DFT results

Compound  Theory  Remark  Result
Si74C26 glass (ρ = 2.487 g/cm³)  r2SCAN with HSE06's shift  a learned potential made the glass; this method failed a lab check: refractive index  index of refraction at 633 nm 3.752
Si0.45Al0.37B0.18O1.23N0.33 glass  r2SCAN  a learned potential made the glass  static dielectric constant ε_0 6.30
amorphous La55Ba45 oxide  r2SCAN+rVV10  a learned potential made the glass  mass density ρ_m 5.760 g/cm³; elastic modulus (E) 49.5 GPa; average coordination number of the cations 5.70; average bond length d_avg 2.544 angstrom; formation energy per atom (E_form) -3.28 eV per atom
SiO2–CaO glass (70 mol% SiO2, 30 mol% CaO)  r2SCAN with HSE06's shift  a learned potential made the glass  calculated E_Tauc 6.23 eV; index of refraction at 633 nm 1.566
As7Sb23Te41S29 glass (at.%)  r2SCAN+rVV10  a learned potential made the glass  mass density ρ_m 5.003 g/cm³; elastic modulus (E) 19.8 GPa; average number of nearest neighbors per atom 2.44; average bond length d_avg 2.644 angstrom; formation energy per atom (E_form) -0.0434 eV per atom
Ge13Sb42Te34Se11 glass (at.%)  r2SCAN+rVV10  a learned potential made the glass  mass density ρ_m 5.763 g/cm³; elastic modulus (E) 24.7 GPa; average number of nearest neighbors per atom 2.82; average bond length d_avg 2.797 angstrom; formation energy per atom (E_form) 0.0150 eV per atom
amorphous As42Te58  r2SCAN+rVV10  a learned potential made the glass  mass density ρ_m 5.409 g/cm³; elastic modulus (E) 19.6 GPa; average number of nearest neighbors per atom 2.51; formation energy per atom (E_form) 0.118 eV per atom
B0.38Si0.34Al0.28O0.77N0.6 glass  r2SCAN+rVV10  a learned potential made the glass  mass density ρ_m 2.568 g/cm³; elastic modulus (E) 125 GPa; average coordination number of the cations 3.68; average bond length d_avg 1.659 angstrom; formation energy per atom (E_form) -1.99 eV per atom
Si0.75H0.25 glass (ρ = 1.947 g/cm³)  r2SCAN+rVV10  a learned potential made the glass  elastic modulus (E) 70.4 GPa; average number of nearest neighbors per atom 3.99; average bond length d_avg 2.355 angstrom; formation energy per atom (E_form) 0.204 eV per atom; p 0.026 GPa
As41Te26Se20S13 glass (at.%)  r2SCAN+rVV10  a learned potential made the glass  mass density ρ_m 4.653 g/cm³; elastic modulus (E) 17.2 GPa; average number of nearest neighbors per atom 2.43; average bond length d_avg 2.500 angstrom; formation energy per atom (E_form) 0.0300 eV per atom
Ta2O5–HfO2 glass (66.7 mol% Ta2O5, 33.3 mol% HfO2)  r2SCAN with HSE06's shift  a learned potential made the glass  calculated E_Tauc 4.75 eV; index of refraction at 633 nm 2.086
SiO2–B2O3–P2O5 glass (57.1 mol% SiO2, 21.4 mol% B2O3, 21.4 mol% P2O5)  r2SCAN with HSE06's shift  a learned potential made the glass  calculated E_Tauc 7.58 eV; index of refraction at 633 nm 1.493
glassy W63Cu37 (at.%)  r2SCAN  a learned potential made the glass  mass density ρ_m 15.76 g/cm³; average number of nearest neighbors per atom 12.5; average bond length d_avg 2.758 angstrom; formation energy per atom (E_form) 0.429 eV per atom
amorphous Al59Zr26Hf10Y5 oxide  r2SCAN  a learned potential made the glass  static dielectric constant ε_0 13.5
Sn13Ge27Se40S20 glass (at.%)  r2SCAN  a learned potential made the glass  static dielectric constant ε_0 16.7
amorphous Hf41Zr32Al27 oxide  r2SCAN with HSE06's shift  a learned potential made the glass  calculated E_Tauc 5.33 eV; index of refraction at 633 nm 2.052
H18Si82 glass (ρ = 2.229 g/cm³)  r2SCAN+rVV10  a learned potential made the glass  elastic modulus (E) 102 GPa; average bond length d_avg 2.341 angstrom; formation energy per atom (E_form) 0.236 eV per atom; p 2.3 GPa
Si0.57Al0.43O0.73N0.7 glass  r2SCAN  a learned potential made the glass  static dielectric constant ε_0 8.48
Ta2O5–Y2O3–ZrO2 glass (75.5 mol% Ta2O5, 13.2 mol% Y2O3, 11.3 mol% ZrO2)  r2SCAN+rVV10  a learned potential made the glass  mass density ρ_m 7.144 g/cm³; elastic modulus (E) 89.4 GPa; average coordination number of the cations 5.89; average bond length d_avg 2.032 angstrom; formation energy per atom (E_form) -3.17 eV per atom
Al2O3–TiO2–Sc2O3 glass (43.4 mol% Al2O3, 45 mol% TiO2, 11.6 mol% Sc2O3)  r2SCAN  a learned potential made the glass  static dielectric constant ε_0 14.8
Ge35As15Te11Se39 glass (at.%)  r2SCAN+D3  a learned potential made the glass  formation energy per atom (ΔE_f) -0.0761 eV per atom
As35Te27.3Se37.7 glass (at.%)  r2SCAN+D3  a learned potential made the glass  formation energy per atom (ΔE_f) 0.0294 eV per atom
SiO2–Al2O3 glass (95.3 mol% SiO2, 4.7 mol% Al2O3)  r2SCAN  a learned potential made the glass  formation energy per atom (ΔE_f) -2.932 eV per atom
amorphous As8Se87S5  r2SCAN+rVV10  a learned potential made the glass  mass density ρ_m 4.128 g/cm³; elastic modulus (E) 11.5 GPa; average number of nearest neighbors per atom 2.08; average bond length d_avg 2.358 angstrom; formation energy per atom (E_form) 0.0691 eV per atom
Al2O3–Ta2O5–La2O3 glass (59 mol% Al2O3, 32 mol% Ta2O5, 9 mol% La2O3)  r2SCAN with HSE06's shift  a learned potential made the glass  calculated E_Tauc 5.08 eV; index of refraction at 633 nm 1.898
amorphous B46H27N27 at 2.744 g/cm³  r2SCAN  a learned potential made the glass  static dielectric constant ε_0 8.95
Ta2O5–Ga2O3–Nb2O5 glass (50 mol% Ta2O5, 34 mol% Ga2O3, 16 mol% Nb2O5)  r2SCAN  a learned potential made the glass  static dielectric constant ε_0 16.3
SnO2–Ga2O3–ZnO glass (81.7 mol% SnO2, 7.5 mol% Ga2O3, 10.8 mol% ZnO)  r2SCAN with HSE06's shift  a learned potential made the glass  index of refraction at 633 nm 2.068
Ga11Ge13.5Sb13Se62.5 glass (at.%)  HSE06  a learned potential made the glass  calculated band gap excluding tail states 2.16 eV
amorphous Zr54Ti21Fe18Ni7  r2SCAN  a learned potential made the glass  mass density ρ_m 6.482 g/cm³; average number of nearest neighbors per atom 12.4; average bond length d_avg 2.999 angstrom; formation energy per atom (E_form) 0.0298 eV per atom
Nb2O5–La2O3 glass (71 mol% Nb2O5, 29 mol% La2O3)  r2SCAN  a learned potential made the glass  static dielectric constant ε_0 23.9
HfO2–SiO2–Ta2O5 glass (57 mol% HfO2, 31.3 mol% SiO2, 11.7 mol% Ta2O5)  r2SCAN+rVV10  a learned potential made the glass  mass density ρ_m 6.814 g/cm³; elastic modulus (E) 98.9 GPa; average coordination number of the cations 5.37; average bond length d_avg 1.964 angstrom; formation energy per atom (E_form) -3.31 eV per atom